Calculated properties

When PdO2F [C2221] is calculated with DFT-PBEsol, the density of states within about 0.2 eV of the Fermi level is 0.484 states/eV per atom.
We ran DFT (LDA) on SrCu$_2$P [I$\bar{4}$m2] and found that its density of states within about 0.2 eV of the Fermi level is 0.497 states/eV per atom and its mean Fermi velocity is 3.862 10⁵ m/s.